DFT results

L10 CoNi (P4/mmm) / r2SCAN meta-GGA / D$_{calc}$ 9.19 g/cm³ / energy above the lowest-energy combination of other phases 12 meV atom⁻¹ / cohesive energy 4.70 eV atom⁻¹ / D(E$_F$) 0.62 per eV per atom
HfTa$_2$B$_6$ (P6/mmm, No. 191) / r2SCAN meta-GGA / D$_{calc}$ 11.95 g/cm³ / energy above the lowest-energy combination of other phases 35 meV atom⁻¹ / D(E$_F$) 0.21 per eV per atom
YVFe$_{11}$ (Imm2, No. 44) / r2SCAN meta-GGA / D$_{calc}$ 7.24 g/cm³ / energy above the lowest-energy combination of other phases 27 meV atom⁻¹ / cohesive energy 4.65 eV atom⁻¹ / D(E$_F$) 0.43 per eV per atom
SrCaMgP$_2$ (P3m1, No. 156) / r2SCAN meta-GGA / D$_{calc}$ 2.73 g/cm³ / energy above the lowest-energy combination of other phases 53 meV atom⁻¹ / cohesive energy 3.69 eV atom⁻¹
ZrCuSiAs-type LaMnAsO / r2SCAN meta-GGA / D$_{calc}$ 6.15 g/cm³ / energy above the lowest-energy combination of other phases -174 meV atom⁻¹ / cohesive energy 5.42 eV atom⁻¹
SrC4H4O6·H2O (P21) / r2SCAN+rVV10 / D$_{calc}$ 2.39 g/cm³ / energy above the lowest-energy combination of other phases 120 meV atom⁻¹ / cohesive energy 4.93 eV atom⁻¹
K$_3$Au$_3$Sb$_2$ (R$\bar{3}$m, No. 166) / DFT (PBEsol) / D$_{calc}$ 6.75 g/cm³
CrCl$_2$F (C2/m, No. 12) / r2SCAN+rVV10 / D$_{calc}$ 2.93 g/cm³ / energy above the lowest-energy combination of other phases 62 meV atom⁻¹ / cohesive energy 3.86 eV atom⁻¹
La$_4$Cu$_2$O (I4/mmm, No. 139) / r2SCAN meta-GGA / D$_{calc}$ 6.49 g/cm³ / energy above the lowest-energy combination of other phases 45 meV atom⁻¹ / cohesive energy 4.69 eV atom⁻¹ / D(E$_F$) 0.88 per eV per atom
LiV(HPO$_4$)$_2$ (P2$_1$2$_1$2, No. 18) / r2SCAN+U+rVV10 / D$_{calc}$ 3.01 g/cm³ / energy above the lowest-energy combination of other phases -1 meV atom⁻¹
V$_3$CAs (Cmcm, No. 63) / DFT (PBEsol) / D$_{calc}$ 6.79 g/cm³ / energy above the lowest-energy combination of other phases -3 meV atom⁻¹ / D(E$_F$) 0.76 per eV per atom
AgMgGaTe$_3$ (Cc, No. 9) / r2SCAN meta-GGA / D$_{calc}$ 5.09 g/cm³ / energy above the lowest-energy combination of other phases 23 meV atom⁻¹ / cohesive energy 2.93 eV atom⁻¹